Calculated properties

Compound & System & Method & Remark & Result \\
\hline
Y-substituted polar orthorhombic Hf$_{0.5}$Zr$_{0.5}$O$_{2}$ with Y on 12.5% of cation sites and 3.12% of the O sites vacant to compensate it & zero external stress, one Hf$_{14}$Zr$_{14}$Y$_{4}$O$_{62}$ SQS supercell, one domain, index 1 for the long axis and 3 for the polar axis, pointing along P relative to fluorite & hybrid DFT (HSE06) & not checked against measurements & stiffness tensor element c$_{11}$ 315 GPa; stiffness tensor element c$_{22}$ 387 GPa; stiffness tensor element c$_{33}$ 390 GPa; stiffness tensor element c$_{23}$ 131 GPa; stiffness tensor element c$_{13}$ 100 GPa; stiffness tensor element c$_{12}$ 132 GPa \\
the aqueous cleavage of the Si-N bond of Si(NH2)F2-NHSiH3 (a cluster model of silicon nitride) by acid hydrolysis with H3O⁺ & 3 further explicit waters, etchant at 1 mol/L, associative path & ωB97M-V/C-PCM//B3LYP-D4 & this method missed its lab check; probably overstates the barrier, as another protonated group would leave first; ωB97M-V's Si-N barriers are far below those from measured etch rates & Gibbs energy of activation at 25 °C taken as the largest increase from the reactants or any preceding minimum 45.7 kJ/mol; common logarithm of the transition-state theory (TST) rate per bond per second in 1 molar etchant at 25 °C 4.8 \\
gas-phase reaction Cu(OAc) → Cu + OAc & - & r2SCAN-D4//PBE0-D3(BJ) & not checked against measurements & bond dissociation energy at 298 K (as an enthalpy) 308.7 kJ/mol \\
reaction H2* → 2 H* on Ni/Si-terminated NiSi(111) precovered with 10.4 Si per nm² & A = 1.16 nm² & r2SCAN+rVV10//rev-vdW-DF2 & not checked against measurements & ΔE$_{rxn}$ (species adsorbed separately) -1.69 eV \\
interstitial H at the Σ11 (113)[1-10] symmetric tilt grain boundary in L12 Al3Sc & areal solute density 0.9 atoms/nm² & DFT (PBEsol) & not checked against measurements & segregation energy at the most favourable site relative to the corresponding bulk Al$_{3}$Sc site, negative if bound -0.67 eV \\
adlayer of hfac on Ir(111) & 1.61 nm² cell, hfac: hexafluoroacetylacetonate & RPBE//rev-vdW-DF2 & not checked against measurements; a forced packing, past saturation & mean formation energy per adsorbate at 3.7 per nm², referenced to H$_{2}$O(g), CH$_{4}$(g), HF(g) and H$_{2}$(g) 13.98 eV \\
intermediate of the gas-phase reaction HN(CH3)2 + Si(OH)(OSiH3)3 → H2O + Si(OSiH3)3(N(CH3)2) & singlet, whose only reacting bonds are the old H-N and the new Si-N; second reactant: a molecular model of a lone silanol; surface modeled: silica & ωB97M-V//ωB97X-D3(BJ) & not checked against measurements & enthalpy minus the summed enthalpies of the isolated reactants, all at 298 K 80.4 kJ/mol \\
AlMe3 adsorbed on β-Si3N4(0001) with 6.0 OH and 6.0 NH per nm² & not dissociated, surface concentration 0.67E14 cm-2 & r2SCAN+rVV10 & the surface is metastable, as it has a lower form & adsorbate net charge from Bader analysis 0.05 e; E$_{vac}$(after adsorption) − E$_{vac}$(before adsorption) 0.07 eV \\
bare TiN(100) slab & reaction SiMe3(OMe) → C4H11OSi* + H* (by C-H scission, on the surface's metal atoms; SiMe3(OMe) = methoxytrimethylsilane), supercell area of 1.16 nm² & r2SCAN+rVV10 & - & C–H separation at the saddle point for the bond that breaks 1.64 Å; lower bound on the magnitude of the imaginary vibrational frequency at the transition state 1009 1/cm; ZPE correction to the transition-state energy, relative to the separated reactants -0.13 eV \\
a-InGaZnO (In:Ga:Zn = 5:1:6) & O atom (neighbours In at 2.05 Å (which has 3 O), In at 2.10 Å (6 O), In at 2.19 Å (6 O); 3.58 Å from the defect) at an O vacancy holding one H (charge 0; as H on metal; the missing O was bonded to 2 In and 2 Zn; nearest metals In at 2.0 Å, Zn at 2.0 Å, In at 2.2 Å, Zn at 2.7 Å and Ga at 3.6 Å) & HSE06 on r2SCAN geometries & not checked against measurements; a learned potential made the glass; this form is never the stable one in HSE06 & isotropic component of the ¹⁷O hyperfine tensor -36.6 MHz; principal ¹⁷O HFCC (smallest in magnitude) -23.3 MHz; intermediate-magnitude principal value of the ¹⁷O hyperfine tensor -23.9 MHz; ¹⁷O HFC tensor principal value of greatest magnitude -62.6 MHz \\
ion-pair production in the gas phase (e + Si(NH$_{2}$)$_{3}$ → Si(NH$_{2}$)$_{2}$⁺ + NH$_{2}$⁻ + e) & - & ωB97M-V//ωB97X-D3(BJ) & not checked against measurements & thermodynamic threshold (T = 0 K) 9.88 eV \\
a-SiO$_{2}$ with OH:Si = 1:6 (Si$_{36}$O$_{75}$H$_{6}$ cell) & one NH3 molecule, saddle-point configuration at one amorphous cell's Si10O10 ring bottleneck, nearest atom 2.21 Å from the center in the gas-free matrix, minimum penetrant–matrix distance H–O 2.02 Å & r2SCAN+rVV10 & the glass is a bond-switching model; a lower path may be missing & net Bader charge on the molecule 0.02 e; maximum bond length in the molecule 1.019 Å; Δr$_{max}$ of the host atoms 1.28 Å; strain energy of the glass network 0.52 eV; residual network strain energy once the penetrant is removed 0.04 eV \\